Calculated properties

When the recoil ejection of Mo from the surface of clean Mo(110) surface after addition of 1.2 N/nm² (kick along the outward normal to the Mo atom, which has 10 Mo-Mo and 1 Mo-N bonds to the surface and lies 1.10 Å below the highest atom, 0.84 nm² cell at 0 K) is calculated with r2SCAN molecular dynamics (remark: not checked against measurements), the estimated asymptotic outward kinetic energy of Mo for an initial recoil energy of 9.643 eV is 0.23 eV and the estimated asymptotic outward kinetic energy of Mo for an initial recoil energy of 10.32 eV is 1.23 eV.